DFT results

Au3RbS2 (P-3m1, #164) was studied in SevenNet-0 (machine-learned potential), where its enthalpy of formation equals -0.47 eV per atom.